[PBE0-D3(BJ)/SMD//B3LYP-D4] formation of H2O and Ge(OH)3(GeH3) from H2O2 and GeH(OH)2(GeH3) in aqueous solution, solutes in molecular (undissociated) form, 1 M in pure water, implicit solvation only (remark: checked against only a few measurements): free-energy change ΔG from reactants to products at 25 °C = -378.7 kJ mol⁻¹
[r²SCAN-D4//ωB97X-D3(BJ)] gas-phase dissociation CuCp(PH3) → CuCp + PH3 (remark: not checked against measurements): bond dissociation energy D_0 = 2.18 eV
[r2SCAN] zinc monoxide (ZnO), Ga_Zn–Na_Zn complex, charge 0, atom: Na with 4 O at 2.16 to 2.21 Å, part of the defect: Na Bader charge q (ground state) = 0.84 e
[r2SCAN] missing O atom with 2 F atoms added, near the boundary of amorphous Al2O3 on amorphous InGaZnO4, a-Al2O3 side of interface 2, d = 5.1 Å (remark: one site in one model; includes a wider rearrangement of the stack; a lower structure may be missing; not checked against measurements): total detachment energy of 2 F to free atoms, Fermi level at the valence band edge of amorphous InGaZnO4 = 5.05 eV, E_B (positive = exothermic binding) from 2 atomic F, midgap E_F in a-InGaZnO4 = 6.56 eV, total energy gain from adding 2 free F atoms, with the Fermi level at the bottom of the conduction band of amorphous InGaZnO4 = 8.07 eV
[HSE06] hexagonal lanthanum sesquioxide, O_i center, charge -1, spin 1/2, about C2h symmetry, nucleus: O with 4 La at 2.35 to 2.41 Å and 1 O at 2.47 Å, 2.47 Å from the atom with the most spin, mean of 2 alike (remark: this charge is never the stable one): p-orbital spin population in the atom's PAW sphere = 0.097 electrons
[HSE06 ΔSCF on r²SCAN geometries] InGaZnO4 (amorphous, low density, 5.24 g/cm³), O atom (neighbours Ga at 1.81 Å (which has 4 O), Ga at 1.86 Å (3 O), In at 2.39 Å (4 O); 3.21 Å from the defect) at an O vacancy holding one H (charge -1; as H on metal; the missing O was bonded to 2 Ga and 1 Zn; nearest metals Ga at 2.0 Å, Ga at 2.2 Å, In at 2.6 Å, Zn at 2.6 Å and Ga at 3.3 Å) (remark: not checked against measurements; a learned potential made the glass; it may ionize in a larger cell; metals trap two of the electrons, and in HSE06 such forms are almost never as stable as charge +1; without the cell's charged background, about 0.2 eV higher per unit of positive charge): O 1s core-level binding energy shift relative to the O average in the defect-free film = -0.83 eV
[r2SCAN] TiSi2 in Fddd, In on Si's site at the stacking fault on (001), with a shift of 1/4[110], axes b < a < c: indium Bader net charge at the nearest site to the fault plane = -0.09 e, d_NN(In), site closest to fault plane = 2.671 angstrom, Bader charge on In in the bulk-like region far from the fault = -0.10 e, distance between In and its closest neighboring atom, far from the fault = 2.656 angstrom, defect relaxation volume away from the fault, in the bulk-like region = 10.9 Å³
[ωB97M-V//ωB97X-D3(BJ)] gas-phase dissociation SiMe2F2⁺ → SiMeF2 + CH3⁺ (remark: not checked against measurements): ΔE_diss(0 K) = 3.44 eV
[r²SCAN-D4//ωB97X-D3(BJ)] reaction PCl2(SH)(g) + e⁻ → PCl(SH)⁺(g) + Cl⁻(g) + e⁻ (remark: not checked against measurements): thermochemical threshold at 0 K = 7.62 eV
[r²SCAN+rVV10] O3 bound to hydroxylated α-Al2O3(0001), areal density of bridging OH 15.3/nm², molecular adsorption, coverage 0.73 nm⁻² (remark: the gap nearly closes, so it's sensitive to the cell and method): total Bader charge summed over the adsorbate atoms, net of nuclear charge = -0.13 e, ΔE_vac on adsorption = 0.12 eV
[ωB97M-V/C-PCM//B3LYP-D4] the aqueous cleavage of the Y-O bond of Y(OH)2(H2O)-OY(OH)2(H2O) (a cluster model of Y2O3) by HF with H3O⁺, 3 further explicit waters, etchant at 1 mol/L, its parts already together, a path on which the metal first binds the new group (remark: this method missed its lab check; the change with temperature is unreliable; rough, as its top isn't a saddle; the metal has fewer neighbors than in many solids, so may react far more easily than its film; the metal may hold too few waters; ωB97M-V's barriers on metals are below measured ones; forms with a further bridge, which can be much lower, were left out): log10 of the reaction rate per bond in 1/s from the Eyring equation at 80 °C with the preassociated etchant complex at 1 M = 2.6
[G0W0 from r²SCAN + r²SCAN relaxation energies] polar orthorhombic zirconium(IV) oxide, Si_i center (remark: a lower state may be missing; the host's gap may be too narrow; not converged with the cell's size; not checked against measurements): transition level ε(0/2+) measured from the VBM = 4.33 eV
[CCSD(T)//ωB97X-D3(BJ)] gas-phase ion-pair process e⁻ + BCl2(O2CH) → BCl2⁺ + O2CH⁻ + e⁻ (remark: not checked against measurements): thermochemical threshold at 0 K = 9.48 eV
[harmonic transition-state theory on r²SCAN+rVV10//rev-vdW-DF2] the reaction CoCp(CO)2* → Co(cyclo[CCHCHCHCH])(CO)2* + H* on Si-terminated CoSi2(111) precovered with 1.3 Co(Cp) per nm², 1.49 nm² cell (remark: the same calculation in rev-vdW-DF2 missed its lab check on clean surfaces' barriers): 300 °C reverse rate constant per site at unit coverages, log10(k/s⁻¹) = 5.1, log10(reaction probability per collision from the gas) at 300 °C, site blocking by the layer ignored = 0.0
[r²SCAN-D4//ωB97X-D3(BJ)] gas-phase ion-pair formation e⁻ + GaMe3(NH3) → GaMe2(NH3)⁺ + CH3⁻ + e⁻ (remark: not checked against measurements): thermochemical threshold at 0 K = 8.19 eV
[HISS] Se vacancy with added F near the interface of amorphous HfO2 on monolayer WSe2, interface 1, 1.6 Å deep in the monolayer WSe2 (remark: one site in one model; a metastable level in HSE06; the same calculation in HSE06 missed its lab check): defect level (+1/0) above the valence band edge of monolayer WSe2 = 0.73 eV
[r²SCAN+rVV10] a free-standing (100) film of 6 cation layers cut from polar orthorhombic (Pca21) HfO2, polar axis c, 1×2 cell, bare, doped with 1 Ti for Hf per 51 Å² cell, dopants in the second cation layer (remark: not checked against measurements; the k-mesh can miss a band edge): ionization energy (IE) on the side nearer the dopant atoms = 7.64 eV, ionization energy at the surface far from the dopants = 7.65 eV, electron affinity of the surface near the dopants = 4.35 eV, E_EA at the face opposite the dopant side = 4.35 eV, calculated bandgap energy (counting any surface states) = 3.29 eV
[rev-vdW-DF2] C6H6 adsorbed on Al-terminated γ-TiAl(110): C–C bond length in the adsorbate = 1.40 angstrom
[r²SCAN-D4/SMD//B3LYP-D4] aqueous cleavage of the Si-N bond of Si(NH2)-NH at a corner of the cage Si4(NH)6, whose other corners bear H (a cluster model of silicon nitride) by acid hydrolysis with H3O⁺, 3 additional explicit H₂O, etchant at 1 mol L⁻¹, alternative pathway (direct, no adduct) rather than the lowest found (remark: this method missed its lab check; ωB97M-V's Si-N barriers are far below those from measured etch rates): overall free-energy barrier ΔG‡ (25 °C, largest climb from the reactants or any earlier minimum) = 21.0 kJ mol⁻¹
[transition-state theory on HSE06-D3(BJ)//r²SCAN+rVV10] amorphous SiO2 with 4.1 OH/nm², reaction O-H* + Ru(EtCp)2 → O-Ru(EtCp)* + EtCpH (Ru(EtCp)2 = bis(ethylcyclopentadienyl)ruthenium) at a full inhibitor layer of benzotriazole (bound by benzotriazole + OH* → C6H4N3* + H2O; 2.1 per nm²), lateral cell area 1.45 nm², under 10 Pa of gas (remark: not checked against measurements; an unconfirmed saddle; one patch of a glass that a learned potential made; the separated products may be too high; the slab has a lower form; with estimated vibrations): log10 of the site-normalized net reaction rate in s⁻¹ at 150 °C, with competing channels neglected = -23.4, log10 of the site-normalized net reaction rate in s⁻¹ at 250 °C, with competing channels neglected = -19.6, log10 of the site-normalized net reaction rate in s⁻¹ at 350 °C, with competing channels neglected = -16.9
[rev-vdW-DF2 on r²SCAN+rVV10 geometries] BPSG with an atomic ratio B:P:Si = 3:2:14 (modeled as Si28B6P4O75), reaction P-O + H2 → P-H + H-O of one molecule with one P-O bond, minimum encountered when sampling such bonds (remark: the same calculation in r2SCAN+rVV10 missed its lab check on reaction energies; the glass is a bond-switching model): reaction energy relative to the gas-phase molecule and the pristine glass (negative = exothermic) = -0.14 eV
[r²SCAN ΔSCF on r²SCAN+rVV10 geometries] ruthenium (0001) bearing a complete H adlayer in the fcc positions, surface Ru atom (bonded to 2 H and 9 Ru; level with the adsorbate-free surface's top heavy atom) beside reacted Sn(NMe2)4 (split into C6H18N3Sn (on Ru) and C2H7N (with H from the slab, with no bond to the surface)), coverage 0.99 × 10¹⁴ cm⁻² (remark: its lab check passed, but had no case like this; other products may be lower): Fermi-referenced Ru 3d5/2 XPS binding energy calibrated to a single measured peak = 279.70 eV, Ru 3d5/2 binding energy shift relative to the substrate peak = -0.30 eV, Ru 3d5/2 XPS shift due to initial-state effects, measured from the substrate's own peak = -0.22 eV, final-state contribution to the Ru 3d5/2 core-level shift relative to the substrate peak = -0.08 eV
[r²SCAN-D4//ωB97X-D3(BJ)] the gas-phase dissociative ionization e⁻ + TiF4(OMe2) → TiF3(OMe2) + F⁺ + 2 e⁻ (remark: not checked against measurements): thermochemical threshold at 0 K = 23.45 eV
[CCSD(T)//ωB97X-D3(BJ)] gas-phase dissociative ionization e⁻ + AsHEt → AsEt + H⁺ + 2 e⁻ (remark: not checked against measurements): thermochemical threshold at 0 K = 16.48 eV
[HSE06] bixbyite In2O3 in Ia-3, Be migration by the vacancy mechanism, path: the lowest for long-range travel, on In's site, paired with a vacancy of In, charge -4 (remark: the pair may not be bound; not checked against measurements): migration energy barrier = 1.98 eV
[r²SCAN+rVV10] a shorted capacitor of wurtzite Al0.67Sc0.33N (0001) between Al(111) electrodes, 8 cation planes thick, ordered alloy with zigzag chains of the rarer cation, fcc Al strained to fit the film, abrupt single-domain model, with 1/3 N removed and 1/3 O added for each outermost cation at its top interface, polarized toward the top interface, at the interface that the polarization points away from (remark: not checked against measurements; an electrode reconstructed): distance between the film's outermost cation plane and the first electrode plane = 2.58 angstrom, rumpling of the electrode's first atomic plane = 0.88 angstrom, net Bader charge on the half of the electrode adjacent to the interface = 5.47 e/nm², average Bader charge of the film's outermost N atoms = -2.28 e, signed distance from the film's outermost cation plane to its outermost nitrogen atom (outward positive) = 0.56 angstrom
[HSE06] Al,F-codoped monoclinic ZrO2 (P21/c) with Al on 6.25% of cation sites and F on 3.12% of anion sites, fully relaxed Zr30Al2O62F2 supercell, one special quasi-random structure (remark: not checked against measurements): pseudocubic short-axis length = 5.136 angstrom, intermediate pseudocubic lattice parameter = 5.151 angstrom, maximum pseudocubic lattice parameter = 5.335 angstrom
[HSE06 (relaxed in HSE06)] oxygen interstitial in a-Ga2O3, at the position where it settles into a peroxide moiety at charge 0, one O bridging Ga atoms at 1.95 and 2.01 Å, the other bridging Ga atoms at 2.02 and 2.13 Å (remark: a learned potential made the glass; not checked against measurements, and a related check on crystals missed; one site in one model): transition level ε(−/0) measured down from the CBM = 0.98 eV, transition level ε(2−/−) measured down from the CBM = 2.03 eV, transition level ε(2−/0) measured from the VBM = 1.96 eV, transition level ε(−/0) measured from the VBM = 2.48 eV, transition level ε(2−/−) measured from the VBM = 1.43 eV
[a collision-limit estimate on CCSD(T)//PBE0-D3(BJ)] gas-phase reaction NbCl5(NHMe2) → NbCl5 + HNMe2 (remark: not checked against measurements): upper-bound log10 k(p→∞) at 200 °C, with k in s⁻¹ = 5.0, upper-bound log10 k(p→∞) at 300 °C, with k in s⁻¹ = 7.4, upper-bound log10 k(p→∞) at 400 °C, with k in s⁻¹ = 9.0
[r²SCAN-D4//ωB97X-D3(BJ)] RuH2(PF3)3⁺ (isomerized) + PF3 + 2e⁻ channel in electron-impact ionization of gas-phase RuH2(PF3)4 (remark: not checked against measurements): thermochemical threshold at 0 K = 10.10 eV
[LAK on r²SCAN geometries] a-InGaZnO (In:Ga:Zn = 3:1:2), In atom (bonded to 6 O at 2.07 to 2.24 Å), defect-free quenched configuration #3 (remark: such values missed their lab check, which had only other elements; a learned potential made the glass): ¹¹⁵In quadrupolar coupling constant C_Q = -159 MHz
[scalar-relativistic LDA] neutral P atom interacting with a neutral Co atom in vacuum, lowest electronic state found, relative to the separated-atom limit (remark: not checked against measurements): interaction energy at a separation of 0.5 Å = 788.2 eV, interaction energy at a separation of 0.6 Å = 454.2 eV, interaction energy at a separation of 0.7 Å = 265.0 eV, interaction energy at a separation of 0.8 Å = 149.0 eV, interaction energy at a separation of 0.9 Å = 84.56 eV, interaction energy at a separation of 1 Å = 49.20 eV